Calculations on the (110) surface of Fe3Co2Pt4Ni in Pmm2 (4.3 Å film) with EAM (force field) yield a surface energy γ of 2.31 J/m².
With HSEsol, we obtain for a neutral H interstitial in Ba5Pd2Sn in Fmmm (32-atom cell) a maximum site-projected spin moment of 0.022 μB.
With hybrid DFT (HSE06), we obtain for HfZrSn2S8 in I-4m2, #119 a calculated minimum vertical band gap of 2.094 eV.
With r2SCAN+rVV10, we obtain for the RhNiCuZn (1 1 0) surface in F-43m, #216 (8.2 Å thick layer) a work function Φ of 4.87 eV.
Calculations on a substitutional lead impurity at the gallium site in Zr2InGa2 in P4/mbm, #127 (1 in every 12 substituted) with DFT (PBEsol) yield a density of states N(E) averaged over approximately E_F ± 0.4 eV of 0.525 states/eV per atom.
Calculations on the Ba4SbBiO (1 0 0) surface in I4mm, #107 (5.2 Å thick layer) with DFT (PBEsol) yield a surface energy γ of 0.43 J/m².
Calculations on Ru2PtGa3 in Cmmm, #65 with MACE-MPA-0 (machine-learned potential) yield a ΔE_f of -0.46 eV/atom.
Calculations on the Sc4Cu2ZnAl (11-20) surface in R-3m, #166 (7.0 Å thick layer) with DFT (r2SCAN) yield a density of states N(E) averaged over approximately E_F ± 0.2 eV of 0.863 states/eV per atom.